otherwise H-covered 4H-SiC(000-1) with bilayer steps, reaction H2(g) + Cl* → H* + HCl(g) (exchange with a surface group; the two bonds swap partners) at a surface Si atom at a step's edge, a neighbouring Si bears H, 2.62 nm² cell; transition-state theory on rev-vdW-DF2//r2SCAN+rVV10 (remark: not checked against measurements); log10 r (r in s⁻¹ per free site), from the gas phase at 1 Torr and 1100 °C -3.7; log10 r (r in s⁻¹ per free site), from the gas phase at 1 Torr and 1350 °C -2.3; log10 r (r in s⁻¹ per free site), from the gas phase at 1 Torr and 1600 °C -1.3